Simulation summary

- Cs-Pt-Au compound Cs2PtAu in #164: r2SCAN+rVV10, for the best-conducting or the mean polarisation photon energy at which transitions between bands give an ε2 of 1 for the best-conducting or the mean polarisation 0.98 eV, energy of the lowest plasmon for the best-conducting or the mean polarisation 4.59 eV
- strontium copper oxide (SrCu3O4) in #47: r2SCAN, for the best-conducting or the mean polarisation photon energy at which transitions between bands give an ε2 of 1 for the best-conducting or the mean polarisation 1.88 eV, energy of the lowest plasmon for the best-conducting or the mean polarisation 3.04 eV
- lithium tin arsenide (LiSn2As2) in #166: r2SCAN, for the best-conducting or the mean polarisation photon energy at which transitions between bands give an ε2 of 1 for the best-conducting or the mean polarisation 0.75 eV, energy of the lowest plasmon for the best-conducting or the mean polarisation 0.69 eV
- lithium hydride (Li4H3) in #123: r2SCAN, for the best-conducting or the mean polarisation photon energy at which transitions between bands give an ε2 of 1 for the best-conducting or the mean polarisation 1.24 eV, energy of the lowest plasmon for the best-conducting or the mean polarisation 1.22 eV
- O2SbY2 in #164: r2SCAN+rVV10, for the best-conducting or the mean polarisation photon energy at which transitions between bands give an ε2 of 1 for the best-conducting or the mean polarisation 0.91 eV, energy of the lowest plasmon for the best-conducting or the mean polarisation 2.57 eV
- CaSiBr in P-3m1: r2SCAN+rVV10, for the best-conducting or the mean polarisation photon energy at which transitions between bands give an ε2 of 1 for the best-conducting or the mean polarisation 1.29 eV
- NaSn2As2 in R-3m: r2SCAN, for the best-conducting or the mean polarisation photon energy at which transitions between bands give an ε2 of 1 for the best-conducting or the mean polarisation 0.79 eV, energy of the lowest plasmon for the best-conducting or the mean polarisation 0.63 eV
- ArCl3Zr in #194: r2SCAN+rVV10, for the best-conducting or the mean polarisation photon energy at which transitions between bands give an ε2 of 1 for the best-conducting or the mean polarisation 0.37 eV, energy of the lowest plasmon for the best-conducting or the mean polarisation 2.26 eV
- Ca-Tl-In compound Ca2TlIn3 in #156: r2SCAN, for the best-conducting or the mean polarisation photon energy at which transitions between bands give an ε2 of 1 for the best-conducting or the mean polarisation 0.33 eV, energy of the lowest plasmon for the best-conducting or the mean polarisation 11.32 eV
- BCaGe in #187: r2SCAN, for the best-conducting or the mean polarisation photon energy at which transitions between bands give an ε2 of 1 for the best-conducting or the mean polarisation 1.04 eV
- IOTeY in #129: r2SCAN+rVV10, for the best-conducting or the mean polarisation photon energy at which transitions between bands give an ε2 of 1 for the best-conducting or the mean polarisation 1.37 eV, energy of the lowest plasmon for the best-conducting or the mean polarisation 1.29 eV
- HfI3 in P63/mcm: r2SCAN+D4, for the best-conducting or the mean polarisation photon energy at which transitions between bands give an ε2 of 1 for the best-conducting or the mean polarisation 0.41 eV, energy of the lowest plasmon for the best-conducting or the mean polarisation 1.65 eV
- NaMo2S4 in C2/m: r2SCAN, for the best-conducting or the mean polarisation photon energy at which transitions between bands give an ε2 of 1 for the best-conducting or the mean polarisation 0.67 eV, energy of the lowest plasmon for the best-conducting or the mean polarisation 0.62 eV
- cesium scandium fluoride (CsScF3) in #194: r2SCAN+rVV10, for the best-conducting or the mean polarisation photon energy at which transitions between bands give an ε2 of 1 for the best-conducting or the mean polarisation 8.93 eV, energy of the lowest plasmon for the best-conducting or the mean polarisation 2.97 eV
- RuBr2F in Immm: r2SCAN, for the best-conducting or the mean polarisation photon energy at which transitions between bands give an ε2 of 1 for the best-conducting or the mean polarisation 2.22 eV, energy of the lowest plasmon for the best-conducting or the mean polarisation 1.18 eV
- CaGaSi in P-6m2: r2SCAN, for the best-conducting or the mean polarisation photon energy at which transitions between bands give an ε2 of 1 for the best-conducting or the mean polarisation 0.83 eV, energy of the lowest plasmon for the best-conducting or the mean polarisation 13.70 eV